1. Ca2I6Sn (P-31m): r2SCAN+rVV10 electric field gradient Vzz at I 12.4 ×10²¹ V/m², (Vxx − Vyy)/Vzz at the I site 0.20, modulus of the iodine nuclear quadrupole coupling e²Qq/h 206 MHz, highest-frequency I NQR line 61.2 MHz
2. Co5Ga4Nb (P4/mmm): DFT (r2SCAN) maximum sphere-projected spin moment 1.36 μ_B
3. FrHP (P1): r2SCAN+rVV10 heat of formation -0.39 eV atom⁻¹
4. AgNa2S4U (P2/m): DFT (r2SCAN) shortest U–S bond length 2.54 angstrom, shortest Ag–S bond length 2.67 angstrom, shortest Na–S bond length 2.79 angstrom
5. AgBi2O8Ru (Cmmm): DFT (r2SCAN) bulk modulus B0 147 GPa
6. NH4VO2(HPO4) (Pca21): r2SCAN+rVV10 shifted to the HSE06 gap refractive index in the long-wavelength limit 1.81, high-frequency dielectric constant 3.26, n(589 nm) 1.85, double refraction at long wavelengths 0.165, birefringence value (Δn) at λ = 589 nm 0.199, Abbe number (νd) 22
7. Po3Ra2 (P-1): r2SCAN+rVV10 me* (4° from [11−1]) 0.064 m_e, me* (18° from [111]) 0.57 m_e, me* along [1−10] 1.9 m_e
8. F6In2NaV (R-3m): r2SCAN+U shifted to the HSE06 gap refractive index in the long-wavelength limit 1.78, high-frequency dielectric constant 3.15, n(589 nm) 1.82, double refraction at long wavelengths 0.012, birefringence value (Δn) at λ = 589 nm 0.012, Abbe number (νd) 27
9. SnZr2 (Pnma): DFT (r2SCAN) (remark: metallic, and in good metals electrons carry most of the heat) bulk-to-shear modulus ratio 2.12, longitudinal sound velocity 4.93 km/s, vt 2.65 km/s, vm 2.96 km/s, Debye characteristic temperature 313 K, κph,min 0.72 W/(m K)
10. C10H8AgN2O10V4 (P-1): hybrid DFT (HSE06) calculated single-spin-channel band gap 2.54 eV
11. C15 cerium dialuminide: DFT (r2SCAN) slope of ln(magnetic moment) vs. ln(volume) 0.89, bulk modulus (K) 64.5 GPa; vs experiment: bulk modulus 63 GPa (C15 Laves, powder, 298 K, methanol-ethanol medium, high-pressure XRD)
12. N3ScY2 (Immm): DFT (r2SCAN) effective mass of electrons 0.24 m_e
13. CCo3Mo3 (Fd-3m): DFT (r2SCAN) average Bader charge of Mo 0.78 e, average Bader charge of Co -0.25 e, average Bader charge of C -1.58 e
14. B3Na3O9Yb2 (Amm2): DFT (r2SCAN) shortest B–O bond length 1.35 angstrom, shortest Na–O bond length 2.25 angstrom, shortest Yb–O bond length 2.29 angstrom
15. Br12NaPu5 (C2/m): r2SCAN+rVV10 total spin moment M_spin with spin–orbit coupling (SOC) 28.31 μB per formula unit
16. La2Ir4ZnSi3 (P-4m2): DFT (r2SCAN) CIE L* 77, color coordinate a* -2, CIELAB b* (+ yellow, − blue) 5, chroma C* 6